DFT results

ZrCu2Zn in Fm-3m, No. 225 by hybrid DFT (HSE06) => density of states within about 0.4 eV of the Fermi level 0.283 states/eV per atom
Ta3Si5C8 in Pm, No. 6, neutral vacancy on the silicon sublattice (site 4 of 5), supercell of 32 atoms by hybrid DFT (HSE06) => density of states within about 0.4 eV of the Fermi level 0.181 states/eV per atom